Simulation summary

At the revPBE level, Fe3CoPtNi intermetallic (#99) (+1% biaxial strain in the (001) plane, other dimensions held) shows a density of states within about 0.2 eV of the Fermi level of 0.888 states/eV per atom, a spin polarisation near the Fermi level of -64.12 % and a largest spin moment on one atom of 2.834 μB.
At the PBEsol level, platinum palladium nickel germanide (Pt2PdNiGe4) (#6) (-4.5% uniaxial strain along [001], other dimensions held) shows a density of states within about 0.2 eV of the Fermi level of 0.248 states/eV per atom, an energy relative to the unstrained cell of 23.49 meV/atom and a uniaxial stress, positive in tension of -11.18 GPa.
At the r2SCAN+rVV10 level, CdSiTe2 (#187) (on the lattice of CdSiSe2) (remark: doubtful) shows a density of states within about 0.2 eV of the Fermi level of 0.143 states/eV per atom.
According to PBEsol, VSSe (P63mc) has a density of states within about 0.2 eV of the Fermi level of 0.445 states/eV per atom, a spin polarisation near the Fermi level of -31.46 % and a largest spin moment on one atom of 0.909 μB.
At the PBEsol level, a two-dimensional crystal of HfTiSe2Te2 (+2.4% uniaxial strain in its plane, at right angles to a shortest lattice vector, other dimensions held) shows a density of states within about 0.2 eV of the Fermi level of 0.266 states/eV per atom.
At the LDA level, Ni7Ru (Im-3m) (on the lattice of Fe7Ru) shows a density of states within about 0.2 eV of the Fermi level of 1.887 states/eV per atom and a largest spin moment on one atom of 0.000 μB.
At the r2SCAN+D3(BJ) level, CuPt-ordered Ga2AsSb (R3m) (remark: doubtful) shows a density of states within about 0.2 eV of the Fermi level of 0.014 states/eV per atom.
At the PBEsol level, MoNiAl2 (Fm-3m) shows a density of states within about 0.2 eV of the Fermi level of 0.812 states/eV per atom and a mean Fermi velocity of 4.119 10⁵ m/s.
According to LAK, rhombohedral antimony (at 6 GPa) (remark: doubtful: the k-mesh, or the interpolation on it, may be too coarse) has a density of states within about 0.2 eV of the Fermi level of 0.143 states/eV per atom, a Drude plasma energy (mean over directions) of 3.868 eV, a Drude plasma energy (in the basal plane) of 4.304 eV, a Drude plasma energy (along c) of 2.797 eV, a resistivity times mean free path, ρλ (mean over directions) of 35.29 10⁻¹⁶ Ω m² and a resistivity times mean free path, ρλ (in the basal plane) of 29.33 10⁻¹⁶ Ω m².
At the PBEsol level, Ti (Im-3m) (at 20 GPa) shows a density of states within about 0.2 eV of the Fermi level of 1.718 states/eV per atom and a mean Fermi velocity of 3.696 10⁵ m/s.
At the LDA level, CsCl-type AuLi (Pm-3m) shows a density of states within about 0.2 eV of the Fermi level of 0.250 states/eV per atom.
At the PBE level, CoZnOTe (#160) (+1% biaxial strain in the (0001) plane) shows a density of states within about 0.2 eV of the Fermi level of 0.528 states/eV per atom, a mean Fermi velocity of 2.308 10⁵ m/s, an energy relative to the unstrained cell of 1.498 meV/atom and a mean in-plane stress, positive in tension of 1.444 GPa.
According to PBE+D3(BJ), bismuth antimonide (#216) has a density of states within about 0.2 eV of the Fermi level of 0.507 states/eV per atom and an energy relative to the R3m structure of 377.0 meV/atom.
At the LDA level, TaSi2C2Sn (P3m1) shows a density of states within about 0.2 eV of the Fermi level of 0.556 states/eV per atom.
According to PBE, tantalum molybdenum nitride (TaMoN) (#129) (-2.25% biaxial strain in the (110) plane, other dimensions held) has a density of states within about 0.2 eV of the Fermi level of 0.241 states/eV per atom, an energy relative to the unstrained cell of 31.20 meV/atom and a mean in-plane stress, positive in tension of -19.16 GPa.
At the PBE level, hafnium zirconium niobium silicide (HfZrNb2Si4) (#47) (at 3 GPa) shows a density of states within about 0.2 eV of the Fermi level of 0.494 states/eV per atom.